Formula  Space group  Case  Method  Remark  Result
InGaZnO4 with an amorphous structure  -  In atom (bonded to 5 O; 2.57 Å from the defect) at interstitial H (charge -1; as H on metal; nearest metals In at 1.7 Å, Ga at 2.4 Å, In at 2.6 Å, In at 3.1 Å and In at 3.2 Å)  r²SCAN  such values missed their lab check, which had only other elements; a learned potential made the glass; usually not the lowest form at this charge  QCC C_Q for In-115 -211 MHz; quadrupolar asymmetry parameter ηQ 0.73
amorphous Ta2O5 with 4.7 OH per nm²  -  reaction O-H* + Si(nPr)(OMe)3 → O-Si(nPr)(OMe)2* + MeOH (Si(nPr)(OMe)3 = trimethoxy(propyl)silane), 1.27 nm² cell  optB88-vdW//r²SCAN+rVV10  not checked against measurements; one patch of a glass that a learned potential made; other bonds change too; the slab has a lower form  adsorbed-product state energy with respect to the isolated reactants -2.05 eV; ΔE, separated reactants → separated products -1.23 eV; energy required to desorb the gaseous product 0.82 eV
amorphous In-Ga-Zn oxide (In:Ga:Zn = 2:1:1)  -  -  r²SCAN  a learned potential made the glass  average coordination number of O 3.54
Σ57 (871)[-111] symmetric tilt grain boundary in fcc Ir  -  -  PBEsol with spin–orbit coupling + Landauer transport  the same calculation in r2SCAN missed its lab check  areal resistance 0.396 fΩ m²; mean probability of electron backscattering at the interface 43.3 %; ballistic Landauer conductance per unit area 1.092 ×10¹⁵ S/m²
clean Ru(0001)  -  inhibitor layer of (diethylamino)trimethylsilane (bound by SiMe3(NEt2) → SiC7H18N* + ½ H2), 1.57 nm² supercell  optB88-vdW//r²SCAN+rVV10  r2SCAN+rVV10 missed its lab check on layers' densities and losses; its electronic state is in doubt  ΔE per molecule added, θ = 1.9 → 2.5 nm⁻² 0.10 eV
InAs (F-43m) with Tl on 3.12% of the In sites (5.6×10²⁰ cm⁻³)  -  periodic array of neutral dopants, at the undoped r2SCAN+rVV10 lattice, no spin-orbit coupling  r²SCAN  not checked against measurements  dopant scattering strength for electrons 1.27 eV from the band edge at scattering vector 0.90 Å⁻¹, as rms matrix element times cell volume 57 eV Å³
gas-phase dissociation Ga(CH2Ph)Cl2⁻ → Ga(CH2Ph)Cl + Cl⁻  -  -  ωB97M-V//ωB97X-D3(BJ)  not checked against measurements  ΔE_diss(0 K) 2.10 eV
ferroelectric LiNbO3  R3c  interstitial Ru  r²SCAN  the guest may have taken a host atom's site  Bader charge on Ru for defect charge state q = +5 2.16 e; Bader charge on Ru for defect charge state q = +4 1.89 e; Bader charge on Ru for defect charge state q = +3 1.59 e; Bader charge on Ru for defect charge state q = +2 1.28 e